Computed values

Within r2SCAN, TlCuTiS3(010) surface (space group Cmcm, No. 63) is found to have a surface energy of 0.25 J/m2.
ordered AgIn0.5Al0.5Te2(011) surface (space group P2221, No. 17) was studied in r2SCAN, where its surface energy equals 0.30 J/m2.